[HSE06@PBE] tetragonal K2 O7 Zn6 [P4_2/mnm], (001)-plane biaxial strain: -2.4%: calculated band gap Eg = 2.66 eV